crystal & symmetry & theory & highest polar longitudinal frequency [cm-1] \\
\hline
Ba$_2$Cu$_2$Se$_5$U & C2/m, No. 12 & r2SCAN+rVV10 and PBEsol+U & 223 \\